Computed values

Formula & Symmetry & System & Functional & Remark & Result \\
\hline
homogeneous gas-phase protolytic reaction between Ti(CH$_3$O)Br$_3$ and CH$_3$OH producing Ti(CH$_3$O)$_2$Br$_2$ and HBr & - & - & CCSD(T)//ωB97X-D3(BJ) & the same calculation in ωB97M-V missed its lab check on transition metals' reaction enthalpies & enthalpy of reaction at 298 K 0.4 kJ/mol \\
hydroxylated hexagonal La2O3(0001), with 10.0 OH per nm² & - & band of the O-H stretch of weakly hydrogen-bonded OH bonded to three La (the higher in wavenumber of 2 such; one mode per cell), 1.2 nm² cell & rev-vdW-DF2 & such values missed their lab check in r2SCAN+rVV10; one of several forms of this termination & harmonic vibrational frequency 3651 cm-1 \\
gas-phase formation of MoOF$_3$I and SiH$_2$FI from MoOF$_4$ and SiH$_2$I$_2$ via ligand exchange & - & - & PW6B95-D3(BJ)//ωB97X-D3(BJ) & not checked against measurements & enthalpy of reaction at 298 K -35.5 kJ/mol \\
two-step (AB) thermal ALD of Ru on single-crystal Ru(0001), A = RuH$_2$(PF$_3$)$_4$, B = N$_2$H$_4$ & - & doses: 10 Pa for 2 s then 100 Pa for 10 s, with 5 s purges & a mean-field microkinetic model on rev-vdW-DF2 (worse than guessing on published processes) & this model missed its lab check; unlimited, CVD-like growth from an endless supply of gas; not yet steady & net Ru atom uptake per ALD cycle at 200 °C 0.30 atoms/nm² \\
Nb$_3$Al (triniobium aluminide) & Pm-3n & free-standing 1.09 nm thick (111) film, 15 atomic layers, both faces Al-terminated & PBEsol on rescaled r2SCAN geometries & - & electronic density of states at the Fermi energy, N(E$_F$) 0.906 states/(eV atom) \\
H-containing amorphous SiBCN (8 at.% H, simulated as Si$_{28}$B$_{24}$N$_{54}$C$_8$H$_{10}$) & - & reaction Si-N + CH3OH → Si-OCH3 + H-N of one molecule with one Si-N bond, at one 1.84 Å bond picked for a low transition state and for a low product, with the attacked Si bonded to 4 N, and the leaving N to 3 Si at angles of 108° and 129° to the bond & rev-vdW-DF2 on r2SCAN+rVV10 geometries & not checked against measurements; the glass is a bond-switching model; this glass's gap and easiest reactions may be those of defects & energy of the molecular precursor state relative to the gas-phase molecule plus the empty glass -0.94 eV \\
ordered Mg$_{0.5}$Zn$_{0.5}$Se & P-4m2 & interstitial Ta (Ta$_{\mathrm{i}}$), an ordered alloy, with the pure elements as reservoirs & HSE06 & a lower state may be missing; a hybrid suits this metal reservoir poorly; not checked against measurements & defect formation energy at mid-gap 3.30 eV; lowest-formation-energy charge state at midgap 2 e; defect formation energy of the +3 charge state for E$_F$ at the valence band edge -0.24 eV; defect formation energy of the +2 charge state for E$_F$ at the valence band edge 0.36 eV; defect formation energy of the +1 charge state for E$_F$ at the valence band edge 2.52 eV; defect formation energy of the 0 charge state for E$_F$ at the valence band edge 5.28 eV \\
elementary step SiH$_4$* → SiH$_3$* + H* on the Si termination of NbSi$_2$(10-12) at 5.2 nm⁻² I precoverage & - & 1.53 nm² cell & rev-vdW-DF2 & this method missed its lab check on clean surfaces' barriers; the surface itself rearranges; the layer rearranges into a higher form than its reference, and a lower one may exist & TS energy vs. gas-phase reactant -0.17 eV; ΔE$_a$,app (covered − clean), with gas-phase reference states 0.66 eV \\
OH-terminated Si(111) & - & one impact of a neutral 25 eV Ar atom, incident along the normal, aimed at a point 0.1 Å from the highest Si atom, on a line that passes 0.70 Å from H 2.1 Å above the top and 0.18 Å from O 1.7 Å above the top, slab at 0 K, at the moment of the greatest force on the projectile & RPBE on r2SCAN geometries & not checked against measurements; one trajectory, not a mean & potential energy relative to the slab at rest and the projectile at infinity 11.27 eV \\
aqueous conversion of [Co(C10H12N2O8)]⁻ (octahedral, singlet, ligand bound by 2 amine N and 4 carboxyl O) to [Co(C10H12N2O8)(H2O)]⁻ (octahedral, singlet, ligand bound by 2 amine N and 3 carboxyl O) & - & balanced by liquid water; ligand, in any protonation state: ethylenediaminetetraacetate & r2SCAN-D4/SMD//B3LYP-D4 with no outer waters & not checked against measurements & standard Gibbs free energy change at 25 °C 29.1 kJ/mol \\
wurtzite ZnO with Na on 16.7% of the cation sites and Y on 16.7% of the cation sites & - & stress-free, one quasi-random Zn32Na8Y8O48 cell, lowest unconstrained path found for polarization reversal in 48 formula units & HSE06 on r2SCAN+rVV10 geometries & not checked against measurements & activation barrier for ferroelectric switching 20.7 meV per formula unit \\
amorphous In2O3 & - & O atom (bonded to 4 In; 3.49 Å from the defect) at an O vacancy holding two H (charge 0; as two H on metals; the missing O was bonded to 4 In; nearest metals In at 2.1 Å, In at 2.2 Å, In at 2.4 Å, In at 2.9 Å and In at 3.9 Å) & r2SCAN & not checked against measurements; a learned potential made the glass; with the core hole its sign may differ & ΔE$_B$(O 1s, initial state) with respect to the pristine-film O average 0.12 eV; initial-state ΔBE(O 1s) vs. the same atom without the defect -0.16 eV \\